* SrZn (space group Pnma, orthorhombic): r2SCAN+D3(BJ)-ATM V/N 30.8 A^3/atom
* BiSbTe3 (space group P21/m): rev-vdW-DF2 V/N 33.9 A^3/atom
* Al2Ga2InN5 (space group I4mm, tetragonal): HSE06 V/N 9.7 A^3/atom
* PtTa (space group Pmma, orthorhombic): GGA-PBEsol V/N 15.9 A^3/atom